amorphous Al2O3, V on Al's site; HSE06 (remark: this method failed its lab check; a learned potential made the glass); standard deviation over sites of the transition level above valence band (+2/+1): 0.47 eV; standard deviation over sites of the transition level above valence band (+1/0): 0.50 eV; standard deviation over sites of the transition level above valence band (0/-1): 0.32 eV
amorphous Ge9As39Se52; r2SCAN+rVV10 (remark: a learned potential made the glass; this method failed its lab check; its conductivities tend to be low); Allen-Feldman thermal conductivity (600 K): 0.150 W/(m K)